Calculated properties

When In on Hf's site next to La on Hf's site in monoclinic HfO2 (P21/c) (charge -1, spin 1/2, about C1 symmetry, nucleus: O with 1 Hf at 2.06 Å, 1 In at 2.08 Å, 1 O at 2.12 Å and 1 La at 2.35 Å, 2.12 Å from the atom with the most spin) is calculated with DD-PBE0 on HSE06 geometries (remark: this charge is never the stable one), the isotropic ¹⁷O HFCC is -57.4 MHz, the anisotropic ¹⁷O hyperfine coupling constant b (A∥ = a + 2b) is -76.1 MHz, the ¹⁷O quadrupole coupling constant is -7.19 MHz and the integrated spin magnetization in the atom's Voronoi volume is 0.462 electrons.

When a pair made of N at the O position and a H interstitial defect in θ-aluminum oxide (charge -1, spin 1/2, on the O site with 3 Al at a mean 1.83 Å, about Cs symmetry, nucleus: O with 3 Al at 1.78 Å, 2.93 Å from the atom with the most spin) is calculated with DD-PBE0 on HSE06 geometries (remark: this charge is never the stable one), the isotropic ¹⁷O HFCC is -126 MHz, the anisotropic ¹⁷O hyperfine coupling constant b (A∥ = a + 2b) is -9.31 MHz, the ¹⁷O quadrupole coupling constant is 2.91 MHz and the integrated spin magnetization in the atom's Voronoi volume is 0.072 electrons.